Calculations on CdNp₄O₁₂ in C2/m with r2SCAN+U yield an average volume per atom of 16.1 Å³ per atom.
With DFT (r2SCAN), we obtain for Y3Mg2Cu7 in R-3m a CIELAB lightness L* of 82, a CIELAB a* of -1, a CIELAB b* of 13 and a CIELAB chroma C* of 13.
Calculations on K₂LiCuCl₆ in P2₁/c with r2SCAN+rVV10 yield a potassium electric field gradient (V_zz) of 1.01 ×10²¹ V/m², a potassium electric field gradient (EFG) asymmetry parameter of 0.62, a size of the K NMR quadrupolar coupling C_Q of 1.47 MHz, a highest K NQR frequency of 0.780 MHz, a lithium electric field gradient (V_zz) of -0.30 ×10²¹ V/m² and a lithium electric field gradient (EFG) asymmetry parameter of 0.15.
With r2SCAN+rVV10, we obtain for RbGeCl3 in P21/m a rubidium electric field gradient (V_zz) of -1.28 ×10²¹ V/m², a rubidium electric field gradient (EFG) asymmetry parameter of 0.10, a size of the Rb NMR quadrupolar coupling C_Q of 4.12 MHz, a highest Rb NQR frequency of 2.06 MHz, a germanium electric field gradient (V_zz) of -11.5 ×10²¹ V/m² and a germanium electric field gradient (EFG) asymmetry parameter of 0.10.